1. wurtzite lithium bromide (P6_3mc): derived from the RPA on a second structure type (on r2SCAN's orbitals) abs(E_RPA − E_RPA(rock salt)) 3 meV atom⁻¹